r²SCAN+U run on K2CuHgF6 (space group I4/m, tetragonal) finished: NN Cu–F separation = 1.91 Å, NN Hg–F separation = 2.16 Å, NN K–F separation = 2.72 Å
DFT (r2SCAN) run on Ti2Ni21B6 (space group Fm-3m, cubic) finished: NN Ni–B separation = 2.05 Å, shortest Ni–Ni bond length = 2.36 Å, NN Ti–Ni separation = 2.39 Å
DFT (r2SCAN) run on PdCuAl3 (space group P3m1, trigonal) finished: NN Cu–Al separation = 2.46 Å, NN Pd–Al separation = 2.50 Å
r²SCAN+rVV10 run on AcSbBr6 (space group C2/m, monoclinic) finished: NN Sb–Br separation = 2.79 Å, NN Ac–Br separation = 3.00 Å
r²SCAN+U run on MgMn3TiO8 (space group C2/m) finished: NN Mn–O separation = 1.90 Å, NN Ti–O separation = 1.95 Å, NN Mg–O separation = 2.06 Å
DFT (r2SCAN) run on SrPd9Al2 (space group I41/amd, tetragonal) finished: NN Pd–Al separation = 2.57 Å, NN Sr–Pd separation = 3.29 Å
DFT (r2SCAN) run on Ti5Ru4Rh (space group P4/mmm) finished: NN Ti–Ru separation = 2.63 Å, NN Ti–Rh separation = 2.68 Å
r²SCAN+rVV10 run on C13H14MnNO3 (space group C2) finished: NN H–C separation = 1.08 Å, NN C–O separation = 1.16 Å, NN N–C separation = 1.36 Å, shortest C–C bond length = 1.40 Å, NN Mn–C separation = 1.75 Å
DFT (r2SCAN) run on HfTiZn (space group P4/mmm, tetragonal) finished: NN Ti–Zn separation = 2.76 Å, NN Hf–Zn separation = 2.88 Å
r²SCAN+U run on Li2CdUCl8 (space group P2/m, monoclinic) finished: NN Li–Cl separation = 2.45 Å, NN Cd–Cl separation = 2.52 Å, NN U–Cl separation = 2.60 Å
DFT (r2SCAN) run on TiFeNi14 (space group P4/mmm, tetragonal) finished: shortest Ni–Ni bond length = 2.46 Å, NN Fe–Ni separation = 2.49 Å, NN Ti–Ni separation = 2.49 Å
DFT (r2SCAN) run on Mg4In2N (space group I41/amd, tetragonal) finished: NN Mg–N separation = 2.12 Å, shortest In–In bond length = 2.96 Å